Calculated properties

With transition-state theory on optB88-vdW//r²SCAN+rVV10, we obtain for bis(cyclopentadienyl)ruthenium adsorbed on amorphous Si3N4, surface groups: 4.3 NH2/nm² + 4.3 NH/nm² (A = 1.16 nm² per cell) (remark: not checked against measurements; one patch of a glass that a learned potential made; the slab has a lower form) an Arrhenius E_des for intact molecular desorption at 250 °C of 0.78 eV, a base-10 logarithm of the rate constant for desorption of the intact molecule in s⁻¹ at 150 °C of 7.2, a base-10 logarithm of the rate constant for desorption of the intact molecule in s⁻¹ at 250 °C of 9.0, a base-10 logarithm of the rate constant for desorption of the intact molecule in s⁻¹ at 350 °C of 10.2 and a base-10 logarithm of the rate constant for desorption of the intact molecule in s⁻¹ at 450 °C of 11.0. With ωB97X-D3(BJ), we obtain for gaseous IrMeF2⁺ (quartet, cation of: difluoro(methyl)iridium) a Hirshfeld charge q(Ir) of 0.94 e, a Hirshfeld charge of the methyl ligand of 0.26 e, a net charge on each F atom from Hirshfeld population analysis of -0.10 e, a Hirshfeld N_α − N_β for the Ir atom of 2.37, a Hirshfeld spin population of the methyl group of 0.04 and a Hirshfeld atomic spin population of each F of 0.30. Calculations on the Σ33 [1-10](225) symmetric tilt boundary in RuAl (CsCl structure) with PBEsol (remark: not checked against measurements; a lower structure may exist) yield a grain boundary formation energy of 1.358 J/m². Calculations on a Sc atom occupying a Si lattice site in α-quartz silica (charge 0, spin 1/2, about C1 symmetry, nucleus: Si with 4 O at 1.59 to 1.67 Å, 1.67 Å from the atom with the most spin) with PBEsol on HSE06 geometries (remark: HSE06, which gave the structure, may spread the hole too far) yield a site spin magnetisation (Voronoi-cell integration) of -0.006 electrons. Calculations on the reaction Ni(hfac)* + Hhfac(g) → Ni(hfac)2* + H* (on O) at a top Ni atom (originally bonded to 5 O) on NiO (100) surface, no adsorbates (surface area of 1.38 nm² per cell) with HSE06-D3(BJ)//r²SCAN+rVV10 (remark: not checked against measurements; crowded by its periodic images) yield a reaction energy of the ligand's uptake of -1.09 eV. Calculations on Al interstitial in a-SrTiO3 (q = +3, mean over supercells) with r2SCAN (remark: a learned potential made the glass) yield a Bader atomic charge of Al at the TS of the hop of 2.54 e, a net spin moment at the migration saddle point of 0 μB, a nearest-neighbor distance of Al at the transition state of migration of 1.71 Å and a glass strain energy at the top of the migration barrier of 7.96 eV. Calculations on the reaction O-H* + Ta(NMe2)5 → O-Ta(NMe2)4* + HNMe2 (first ligand exchange) on hydroxylated monoclinic HfO2(-111), with 2.3 terminal OH and 2.3 bridging OH per nm² (1.31 nm² cell) with r²SCAN+rVV10 (remark: this method missed its lab check on barriers; a barrierless path may exist) yield a barrier height referenced to the adsorbed state of 0.08 eV, a transition state energy with respect to the isolated reactants of -1.47 eV, an E_b,rev referenced to the adsorbed products of 0.55 eV and an effective energy barrier including the desorption step (largest climb from any state to any later state) of 0.88 eV. Calculations on an In atom (bonded to 5 O; 3.51 Å from the defect) at interstitial H (charge -1; as a hydroxyl; nearest metals Zn at 2.2 Å, Zn at 2.4 Å, In at 2.6 Å, In at 2.6 Å and In at 2.7 Å) in In-Zn-O in the amorphous phase (In:Zn at. ratio 1:1) with LAK on r²SCAN geometries (remark: such values missed their lab check, which had only other elements; a learned potential made the glass; metals trap two of the electrons, and in HSE06 such forms are almost never as stable as charge +1; includes a lasting rearrangement of the glass) yield a C_Q (e²qQ/h) of ¹¹⁵In of -59 MHz. Calculations on the gas-phase dissociative ionization e⁻ + IrCp(CO)(PF3) → Ir(CO)(PF3)⁺ + Cp + 2 e⁻ with B2GP-PLYP-D3(BJ)//ωB97X-D3(BJ) (remark: not checked against measurements) yield a thermodynamic energy threshold E_thr at 0 K of 12.72 eV. Calculations on an O atom (bonded to 1 In and 3 Ga; 3.21 Å from the defect) at an O vacancy holding one H (charge +1; as H on metal; the missing O was bonded to 1 In and 2 Ga; nearest metals Ga at 1.8 Å, Ga at 2.2 Å, In at 2.5 Å, Ga at 2.8 Å and In at 3.6 Å) in In-Ga-O in the amorphous phase (In:Ga at. ratio 1:1) with r2SCAN (remark: such values missed their lab check; a learned potential made the glass) yield a ¹⁷O QCC (C_Q) of -2.93 MHz and an asymmetry η_Q of the quadrupole coupling tensor of 0.41. Calculations on a vacancy–B defect pair (v_C–B_C) in 4H-silicon carbide (P63mc) (in the lowest-energy configuration along its migration path) with r2SCAN (remark: a rival form or path lies close; not checked against measurements) yield a relaxation volume at charge -1, Fermi level at the top of the valence band of 2.9 Å^3 and a relaxation volume ΔV_rel of the -1 charge state, Fermi energy at the conduction band edge of 2.6 Å^3. With r²SCAN+rVV10, we obtain for an anatase cell of 8 TiO2 units in which lead replaces 1 of the titanium atoms and 1 oxygen atom is missing (lowest-energy configuration found, zero stress) (remark: this method missed its lab check; the rutile cell is partly reconstructed; the anatase cell is partly reconstructed; these methods wrongly put other TiO2 phases below rutile) a ΔE vs. rutile of 14.7 meV per formula unit. With scalar-relativistic LDA, we obtain for an isolated pair of neutral Na and Rh atoms (lowest electronic state found, relative to the separate atoms) (remark: not checked against measurements) an interatomic potential energy U(r) at r = 0.2 Å of 9160.2 eV, an interatomic potential energy U(r) at r = 0.25 Å of 5626.5 eV, an interatomic potential energy U(r) at r = 0.3 Å of 3666.4 eV, an interatomic potential energy U(r) at r = 0.35 Å of 2523.0 eV, an interatomic potential energy U(r) at r = 0.4 Å of 1810.9 eV and an interatomic potential energy U(r) at r = 0.45 Å of 1319.7 eV. Calculations on the reaction [C6H6N]* + Hf(NMe2)4 → NMe2* + [C6H6N]Hf(NMe2)3 (Hf(NMe2)4 = tetrakis(dimethylamido)hafnium) at a full inhibitor layer of aniline (bound by aniline + OH* → C6H6N* + H2O; 4.3 per nm²), less one molecule per cell, on amorphous InGaZnO4 with 6.9 OH per 100 Å² of surface (A = 1.16 nm² per cell) with HSE06-D3(BJ)//r²SCAN+rVV10 (remark: not checked against measurements; its electronic state is in doubt; may be too low, as electrons probably enter the slab's coarsely sampled conduction band; one patch of a glass that a learned potential made; the slab has a lower form) yield a TS energy relative to separated reactants of 2.08 eV and a surface reaction barrier starting from the adsorbed state of 3.05 eV. With PBE0-D3(BJ), we obtain for gaseous BH3(OH2) a molecular dipole moment of 4.38 D, an E(HOMO) of -8.16 eV, a calculated E_gap (HOMO-LUMO) of 7.14 eV, a zero-point correction of 146.0 kJ/mol, a S⦵(298 K) of 254 J/(mol K) and a harmonic wavenumber of the strongest infrared band of 2544 1/cm. With r2SCAN, we obtain for an O atom (bonded to 3 Ga; 3.80 Å from the defect) at interstitial H (charge -1; as H on metal; nearest metals Ga at 1.5 Å, Ga at 2.0 Å, Ga at 3.2 Å, Zn at 3.3 Å and Ga at 3.6 Å) in Ga-Zn-O in the amorphous phase (Ga:Zn at. ratio 5:1) (remark: such values missed their lab check; a learned potential made the glass; usually not the lowest form at this charge; includes a lasting rearrangement of the glass) a ¹⁷O QCC (C_Q) of 4.45 MHz and an asymmetry η_Q of the quadrupole coupling tensor of 0.66. With transition-state theory on rev-vdW-DF2//r²SCAN+rVV10, we obtain for the reaction Hf(MeCp)2Me(OMe) → Hf(MeCp)2(OMe)* + Me* (Hf(MeCp)2Me(OMe) = methoxo(methyl)bis(methylcyclopentadienyl)hafnium) on bare cubic TaN(100), distorted (1.54 nm² slab cell, gas phase at 10 Pa) (remark: this method missed its lab check on sticking probabilities; a structure isn't fully relaxed; its electronic state is in doubt; no saddle was found; the ideal slab's distortion is peculiar to this cell; the product can fall back, so it assumes a further step that takes 1 s) a log10(net TOF / s⁻¹) at 150 °C, without competing reactions of 4.1, a log10(net TOF / s⁻¹) at 250 °C, without competing reactions of 2.2, a log10(net TOF / s⁻¹) at 350 °C, without competing reactions of -1.0 and a log10(net TOF / s⁻¹) at 450 °C, without competing reactions of -3.3. Calculations on gaseous CoCl3 (name: cobalt trichloride) with ωB97M-V without VV10//ωB97X-D3(BJ) yield an electric dipole moment of 0.00 D. Calculations on the gas-phase dissociative electron attachment e⁻ + AlHMeCl → AlHMe + Cl⁻ with B2GP-PLYP-D3(BJ)//ωB97X-D3(BJ) (remark: not checked against measurements) yield a thermodynamic energy threshold E_thr at 0 K of 1.66 eV. Calculations on the reduction half-cell [Ge(OH)3(H2O)2]⁺ + 2 e⁻ ⇌ [Ge(OH)3]⁻ + 2 H2O (aqueous) with r²SCAN-D4/SMD//B3LYP-D4 with no outer waters and a literature proton hydration energy (remark: the same calculation in ωB97M-V/SMD missed its lab check; the method's mean absolute error on like measurements is 0.26 V) yield a standard reduction potential on the SHE scale of -0.29 V. Calculations on one CO2 molecule in amorphous Si4O5N2 (at one cell's bottleneck, in a ring of 8 Si, 4 N and 4 O atoms, centred 1.93 Å from the nearest atom of the undisturbed glass, closest contact C to O 2.29 Å) with PBE0-D3(BJ) on r²SCAN+rVV10 geometries (remark: not checked against measurements; a learned potential made the glass; for the intact gas, which may also react with the glass) yield an E_a for permeation (highest transition state on the easiest route through the glass vs. the free gas) of 2.79 eV and an E_TS − E_min for diffusion (TS: highest point of the easiest path through the glass, min: lowest-energy site) of 3.05 eV. Calculations on gaseous AsOBr⁺ (doublet, cation of: bromooxoarsenic) with ωB97X-D3(BJ) yield a harmonic vibrational frequency of mode 1 of 3 (ascending order) of 125 1/cm, a harmonic vibrational frequency of mode 2 of 3 (ascending order) of 333 1/cm and a harmonic vibrational frequency of mode 3 of 3 (ascending order) of 766 1/cm. With PBE0-D3(BJ)//ωB97X-D3(BJ), we obtain for the gas-phase dissociative ionization e⁻ + In(OMe)2 → In(OMe) + OCH3⁺ (rearranged) + 2 e⁻ (remark: not checked against measurements) a thermodynamic energy threshold E_thr at 0 K of 8.42 eV. With RPBE//rev-vdW-DF2, we obtain for the reaction TiCpCl3* + H* → TiCpCl2* + HCl* on Al-terminated Al3Ti(110) (remark: only an estimate, as no saddle converged) a ΔE‡ from the separately adsorbed reactants of 1.05 eV.